GeCl4 [I-42m, tetragonal], at 6 gigapascals
functional: HSE06+D3
effective mass of electrons: 0.90 m₀

Ag4Cd5Al [P4/mmm, tetragonal]
functional: DFT-r2SCAN
cell volume per atom: 18.9 Å³/atom